DD-r²SCAN predicts that the (v_O–C_O) defect complex in m-HfO2 (on the O site with 4 Hf neighbours at a mean 2.20 Å and the O site with 3 Hf neighbours at a mean 2.08 Å, net spin 1 μB at charge +1 and 0 μB at charge 0) (remark: one charge is never the lowest (negative U)) has a mass-weighted displacement ΔQ between the charge states (+1/0) of 3.04 amu^½ Å and a largest displacement of an atom between the charge states (+1/0) of 0.11 Å.